When the recoil ejection of SiF2(OH) from the surface of reconstructed amorphous SiO2 surface with free OH, with 5.5 HF/nm² added (1.45 nm² cell, 0 K, one simulation of a 14.24 eV kick along the outward normal to the whole SiF2(OH) unit, which is anchored by 1 Si-O bond and whose Si sits 1.40 Å below the top atom) is calculated with r2SCAN molecular dynamics (remark: a learned potential made the glass), the pull-back force on SiF2(OH) at 127.3 fs is 0.19 eV/Å, the pull-back force on SiF2(OH) at 164.8 fs is 0.03 eV/Å and the pull-back force on SiF2(OH) at 204.96 fs is 0.09 eV/Å. We ran r2SCAN with half a core hole on an O atom (neighbours Ga at 1.83 Å (which has 4 O), Ga at 1.92 Å (4 O), Ga at 1.96 Å (3 O); 3.3 Å from the defect) at an O vacancy (charge 0; the missing O was bonded to 3 In and 1 Ga; nearest metals Ga at 1.6 Å, In at 2.1 Å, In at 2.6 Å, In at 2.6 Å and Ga at 3.6 Å) in amorphous InGaO_x (In/Ga = 1/1) (remark: such values missed their lab check; a learned potential made the glass) and found that its E_onset(with defect) − E_onset(without defect) for the same atom's O K-edge absorption is -0.48 eV and its centre-of-gravity shift of the O K-edge absorption spectrum with respect to the same atom in the defect-free cell is -0.11 eV. When a heterobilayer with SnS2 on top of polar CuBiP2S6 (√3×√3-on-1×1 heterostructure, rotation angle θ = 30°, misfit strain in the polar layer, which is polarized toward the SnS2 on its Cu-containing side) is calculated with optB86b-vdW (remark: not checked against measurements), the computed bandgap energy is 0.77 eV. We ran DFT (r2SCAN) on a defect pair of the hydrogen interstitial and a nitrogen interstitial (H_i–N_i) in wurtzite gallium mononitride (total spin moment of 0 μB in the +2 charge state and 1 μB in the +1 charge state) (remark: a lower electronic state was found; the pair isn't bound at some charges; one charge would lose its carrier to a band; such values missed their lab check) and found that its relaxation energy in charge state +2, from the equilibrium geometry of charge state +1 is 0.48 eV, its Huang–Rhys factor for lattice relaxation after the charge-state change +1 → +2, evaluated in charge state +2 is 13, its accepting-mode phonon energy ħΩ for charge state +2, along the +2/+1 configuration coordinate is 30 meV, its relaxation energy in charge state +1, from the equilibrium geometry of charge state +2 is 0.76 eV, its Huang–Rhys factor for lattice relaxation after the charge-state change +2 → +1, evaluated in charge state +1 is 17 and its accepting-mode phonon energy ħΩ for charge state +1, along the +2/+1 configuration coordinate is 39 meV. We ran TASK on an O vacancy with added 2 H near the interface of SiO2 on the polar faces of GaN (1.4 Å into the amorphous SiO2 from interface 2, the N face, (000-1), of GaN against SiO2) (remark: one site in one model; shallow levels aren't counted; the passivant doesn't stay bonded at the defect; a nearby site is lower; a lower state of another sort isn't counted; includes a wider rearrangement of the stack) and found that its lowest-energy charge state with the Fermi level at the GaN valence band edge is 4 e and its stable charge state at the CBM of GaN is 0.00 e. We ran LAK on r2SCAN geometries on wz-CdS (P6_3mc) with 2.78% Br substitution on the S sublattice, 5.5×10²⁰ cm⁻³ (without spin-orbit coupling, r2SCAN+rVV10 cell size and shape kept as before doping, periodically spaced neutral dopants) (remark: not checked against measurements) and found that its εF − εc is 0.878 eV. When CH3C(O)CHC(CH2)O ligand transfer from adsorbed Mo(CH3C(O)CHC(CH2)O)(acac) to the Mo(111) surface leaving adsorbed Mo(acac) (acac: acetylacetonate) is calculated with rev-vdW-DF2 (remark: this method puts whole depositions too far uphill), the reaction energy with each species adsorbed separately is -0.26 eV. We ran PBEsol ΔSCF on r2SCAN+rVV10 geometries on an N atom (in C2H6N; bonded to 2 C, and to Al of the surface) of reacted ZrCp(NMe2)3 (split into C9H17N2Zr (on Al and N) and C2H6N (on Al)) on clean (10-10) surface of AlN (0.59 nm⁻² coverage) (remark: its lab check passed, but had no case like this; other products may be lower) and found that its N 1s binding energy (referenced to the vacuum level of the adsorbate-free surface, calibrated to one measured line) is 402.53 eV and its nitrogen 1s core-electron binding energy shift (ΔCEBE) from the same level in the substrate is 1.17 eV.